Simulation summary

At the r2SCAN+rVV10 level, Cs2CoSiO4 (Cmc21) shows a largest spin moment on one atom of 2.484 μB.
At the PBEsol level, Na2MnTeO6 (R3) shows a largest spin moment on one atom of 2.495 μB.
At the TASK level, a neutral H vacancy (site 3 of 3) in LiH3NI (P21) (24-atom cell) (remark: doubtful: differences from other cells or methods may come from unequal k-meshes, smearings or other settings) shows a largest spin moment on one atom of 0.694 μB.
According to PBEsol, a (110)-oriented Er2Si2O7 surface (C2/m) (5.3 Å film) has a largest spin moment on one atom of 2.811 μB.
At the HSE06 level, the (100) surface of Sr2CoWO6 (I4/m) (11.0 Å film) (remark: not the ground state) shows a largest spin moment on one atom of 2.625 μB.
According to r2SCAN, a (010)-oriented Ca2CrSbO6 surface (P21/c) (8.3 Å film) has a largest spin moment on one atom of 1.789 μB.
At the r2SCAN level, a (110) film of Cs2TlMnCl6 (about 8 Å thick (on the ordered crystal's own axes), with F for the outermost Cl) shows a largest spin moment on one atom of 3.349 μB.
At the LDA+U level, a sheet of Na2UI6 (R-3) (2 layers) shows a largest spin moment on one atom of 2.012 μB.